First-principles data

We ran GGA-PBEsol on Ti2MnOs (Fm-3m) (at 3 GPa) and found that its electronic DOS in a window of about ±0.2 eV centered on the Fermi energy is 0.667 states/eV per atom, its average Fermi velocity is 4.277 10⁵ m/s, its spin polarization near the Fermi level is -24.45 % and its largest on-site spin moment is 0.657 Bohr magnetons.
We ran DFT-LDA on As2 S1 Zn4 (#156) and found that its electronic DOS in a window of about ±0.2 eV centered on the Fermi energy is 0.099 states/eV per atom.
We ran r²SCAN on Sn4SiGe5 (Imm2) (+1.5% uniaxial strain along [010]) and found that its electronic DOS in a window of about ±0.2 eV centered on the Fermi energy is 0.058 states/eV per atom, its strain-induced change in total energy is 1.752 meV per atom and its uniaxial tensile stress (negative in compression) is 1.335 GPa.
We ran PBE+D3(BJ) on S4 V1 W1 (#187) (-0.5% (0001) biaxial strain) and found that its electronic DOS in a window of about ±0.2 eV centered on the Fermi energy is 0.312 states/eV per atom, its spin polarization near the Fermi level is -34.84 % and its largest on-site spin moment is 0.605 Bohr magnetons.
When As1 Si1 V6 (#200) is calculated with GGA-PBE, the electronic DOS in a window of about ±0.2 eV centered on the Fermi energy is 1.056 states/eV per atom.
When Au1 Ni1 Sn8 (#21) ((100) in-plane biaxial strain of +2.4%, no out-of-plane cell relaxation) is calculated with GGA-PBE, the electronic DOS in a window of about ±0.2 eV centered on the Fermi energy is 0.416 states/eV per atom.
We ran GGA-PBEsol on SiSn (Fm-3m) and found that its electronic DOS in a window of about ±0.2 eV centered on the Fermi energy is 0.524 states/eV per atom, its average Fermi velocity is 12.92 10⁵ m/s, its Hill-averaged shear modulus G_H is 23.75 GPa, its VRH-averaged elastic modulus E is 64.43 GPa, its energy per atom referenced to the P3m1 structure is 146.1 meV per atom and its Voigt-Reuss-Hill Poisson ratio ν_VRH is 0.356.
We ran GGA-PBEsol on Hf2 N5 Nb2 Zr1 (#160) (uniaxial strain ε = +3.6% along [11-20]) and found that its electronic DOS in a window of about ±0.2 eV centered on the Fermi energy is 0.340 states/eV per atom, its strain-induced change in total energy is 14.34 meV per atom and its uniaxial tensile stress (negative in compression) is 11.51 GPa.